Simulation summary

crystal	case	functional	remark	result
a free-standing (001) film of 6 cation layers cut from polar orthorhombic (Pca21) ZrO2	polar axis c, 1×2 cell, with 2 × (OH⁻ added on the positive face and H⁺ added on the negative face), doped with 1 Ta for Zr and 1 N for O per 53 Å² cell, dopants in the outermost cation layer at the polarization's negative face	r2SCAN+rVV10	not checked against measurements; sensitive to the arrangement of H	ΔE_vac(doped) − ΔE_vac(undoped) with ΔE_vac taken as positive minus negative polar face -1.14 eV
vacuum-separated ZrO2 (001) slab containing 6 cation planes and constructed from the non-centrosymmetric orthorhombic structure (space group Pca2_1)	polar axis c, 1×2 cell, with 2 × (OH⁻ added on the positive face and H⁺ added on the negative face), doped with 1 La for Zr and 1 interstitial H per 53 Å² cell, dopants in the middle layers	PBEsol on r2SCAN+rVV10 geometries	not checked against measurements; includes a rearrangement of a face; sensitive to the arrangement of H; its sign can depend on which middle layer the dopants took	ΔE_vac(doped) − ΔE_vac(undoped) with ΔE_vac taken as positive minus negative polar face -1.02 eV
vacuum-separated HfO2 (001) slab containing 6 cation planes and constructed from the non-centrosymmetric orthorhombic structure (space group Pca2_1)	polar axis c, 1×2 cell, with 2 × (OH⁻ added on the positive face and H⁺ added on the negative face), doped with 1 Y for Hf and 1 interstitial H per 52 Å² cell, dopants in the middle layers	r2SCAN+rVV10	not checked against measurements; includes a rearrangement of a face; sensitive to the arrangement of H; its sign can depend on which middle layer the dopants took	ΔE_vac(doped) − ΔE_vac(undoped) with ΔE_vac taken as positive minus negative polar face -1.52 eV
isolated slab with 6 metal-atom layers built from bulk P42/nmc ZrO2 in the (101) orientation	indexed on a 3.6 × 3.6 × 5.2 Å cell, with 2 H2O taken up on each face, doped with 1 Ti for Zr per 45 Å² cell, dopants in the outermost cation layer	PBEsol on r2SCAN+rVV10 geometries	not checked against measurements; sensitive to the arrangement of H	doping-induced shift of the dopant-side vacuum level relative to the far-side vacuum level 0.23 eV
vacuum-separated ZrO2 (001) slab containing 6 cation planes and constructed from the non-centrosymmetric orthorhombic structure (space group Pca2_1)	polar axis c, 1×2 cell, with 2 × (OH⁻ added on the positive face and H⁺ added on the negative face), doped with 1 Ba for Zr and 1 O vacancy per 53 Å² cell, dopants in the outermost cation layer at the polarization's negative face	r2SCAN on r2SCAN+rVV10 geometries	not checked against measurements; includes a lasting rearrangement of the host; sensitive to the arrangement of H	ΔE_vac(doped) − ΔE_vac(undoped) with ΔE_vac taken as positive minus negative polar face -0.57 eV
vacuum-separated Hf0.5Zr0.5O2 (111) slab containing 6 cation planes and constructed from the non-centrosymmetric orthorhombic structure (space group Pca2_1)	polar axis c, Hf and Zr in alternate planes, with 1 × (OH⁻ added on the positive face and H⁺ added on the negative face), doped with 2 Y for Hf and 1 O vacancy per 45 Å² cell, dopants in the middle layers	r2SCAN+rVV10	not checked against measurements; the doped film is only metastable; sensitive to the arrangement of H; its sign can depend on which middle layer the dopants took	ΔE_vac(doped) − ΔE_vac(undoped) with ΔE_vac taken as positive minus negative polar face 0.08 eV
m-HfO2 (-111) slab in vacuum (P21/c, 6 cation layers)	with 2 H2O taken up on each face, doped with 2 N for O and 1 O vacancy per 44 Å² cell, dopants in the second cation layer	r2SCAN+rVV10	not checked against measurements; sensitive to the arrangement of H	doping-induced shift of the dopant-side vacuum level relative to the far-side vacuum level 0.32 eV
isolated slab with 6 metal-atom layers built from bulk P42/nmc Hf0.5Zr0.5O2 in the (101) orientation	indexed on a 3.6 × 3.6 × 5.2 Å cell, Hf and Zr in alternate planes, with 2 H2O taken up on each face, doped with 1 Ti for Hf per 45 Å² cell, dopants in the middle layers	r2SCAN on r2SCAN+rVV10 geometries	not checked against measurements; the doped film is only metastable; sensitive to the arrangement of H; its sign can depend on which middle layer the dopants took	vacuum-level offset relative to its undoped value (high-E_vac face minus low-E_vac face, labelled prior to doping) -0.02 eV